Computed values

Q: What does r²SCAN + Boltzmann transport give for V$_{3}$B$_{2}$ (space group No. 127) (remark: this method missed its lab check)?
A: The phonon-limited electrical resistivity along a at 673 K is 34.5 uOhm cm, the c-axis phonon-limited resistivity at 673 K is 20.0 uOhm cm and the direction-averaged phonon-limited resistivity at 673 K is 27.8 uOhm cm.

Task: estimate the RPBE + Boltzmann transport result for Os (space group P63/mmc).
Answer: phonon-limited electrical resistivity along a at 673 K 21.4 uOhm cm, c-axis phonon-limited resistivity at 673 K 14.4 uOhm cm and direction-averaged phonon-limited resistivity at 673 K 18.4 uOhm cm